{"compound": "a Si vacancy near the interface of Al2O3 on 4H-SiC(0001)", "system": "4.0 Å into the 4H-SiC from interface 2, the C face, (000-1), of 4H-SiC against Al2O3, at a site bonded to 4 C", "method": "r²SCAN", "remark": "one site in one model; a metastable level in HSE06; the defect moves or rebonds away from this site; includes a wider rearrangement of the stack; involves a charge that breaks a bond of the interface's own; the same calculation in HSE06 missed its lab check", "trap energy ET − EV for the +1/0 transition, with EV of 4H-SiC [eV]": 1.05}
{"compound": "Si substituting for C close to the interface between SiO2 and 4H-SiC(1-100)", "system": "2.1 Å into the 4H-SiC from interface 2, at a site bonded to 4 Si", "method": "TASK", "remark": "one site in one model; includes a wider rearrangement of the stack; its depth differs with its charge; the same calculation in HSE06 missed its lab check", "trap energy ET − EV for the +2/0 transition, with EV of 4H-SiC [eV]": 0.18}